Calculated properties

* orthorhombic Co3B (tricobalt boride) (space group #62): PBEsol formation energy -0.22 eV per atom
* tetragonal HfSi2Ta2Zr (space group #107): PBEsol formation energy -0.73 eV per atom
* BiNiSe, (001) film, about 9 Å thick, with In for the outermost Bi: PBEsol average distance from each atom to its closest neighbor 2.412 Å, separation of the outermost nuclei along the surface normal 7.318 Å, nearest-neighbor distance between a substituted site and the rest of the film 2.531 Å
* orthorhombic GaInN4Sc2 (space group #47), phosphorus on the nitrogen site (next to 2 In and 4 Sc), 1 in 16: HSE06 calculated largest eigenvalue gap in the neighborhood of the Fermi level 0.798 eV, calculated ε(lowest unoccupied) − ε(highest occupied) 0.798 eV
* AlB2-type HfB2 (space group P6/mmm), Ta substituting for Hf, 1 in 8: LDA+SOC ΔE_sub 0.99 eV
* cubic AsNaSr(1 1 0) surface (space group #216), 12.6 Å film: PBEsol ionization potential (IP) 3.63 eV
* CaPtZnAl2 (space group I4mm): rVV10+U average DOS within approximately ±0.4 eV of the Fermi level 0.480 states/eV per atom
* tetragonal Al5CoY (space group #123), cadmium on the aluminum site (12-fold site), 1 in 20: HSE06 (remark: doubtful: the k-mesh, or the interpolation on it, may be too coarse) average DOS within approximately ±0.4 eV of the Fermi level 0.222 states/eV per atom